When the initial uptake of tricarbonyl(trimethylenemethane)ruthenium after the inhibitor 3-hexyne (100 Pa; a full layer wherever it stays) on clean Ru(0001) surface versus an a-Ta₂O₅ surface with 4.7 OH groups per nm² (under 10 Pa of precursor) is calculated with transition-state theory on optB88-vdW//r2SCAN+rVV10 (no better than guessing on published processes) (remark: r2SCAN+rVV10 missed its lab check on sticking probabilities; first steps on ideal surfaces, not a film's selectivity; one patch of a glass that a learned potential made; the limits are for a further step that takes 1 s or no time; the slab has a lower form; this approach missed its lab check on selectivity; uptake on Ru(0001) is rough; uptake on Ta2O5 may be too low), the log10 uptake-rate ratio, Ru(0001) over Ta₂O₅, at 150 °C (lower bound) is -16.7, the log10 uptake-rate ratio, Ru(0001) over Ta₂O₅, at 250 °C (lower bound) is -13.6, the log10 uptake-rate ratio, Ru(0001) over Ta₂O₅, at 350 °C (lower bound) is -11.5, the maximum log10 ratio of uptake rates, Ru(0001) over Ta₂O₅, at 150 °C (upper bound) is -14.8, the maximum log10 ratio of uptake rates, Ru(0001) over Ta₂O₅, at 250 °C (upper bound) is -9.5 and the maximum log10 ratio of uptake rates, Ru(0001) over Ta₂O₅, at 350 °C (upper bound) is -6.7.